Crystal; Symmetry; Theory; Remark; Total magnetic moment per atom [μ_B/atom]
trigonal GeSi11C12; P3m1, no. 156; HSE06+D3; -; 0.00
Al16Ti7MoO40; Pmm2; HSE06; the magnetic order is undecided; 0.03
hexagonal Re2B3; P6_3/mmc, no. 194; PBEsol; -; 0.00
CsIr4Al3Ge; P4/nmm; r2SCAN; -; 0.00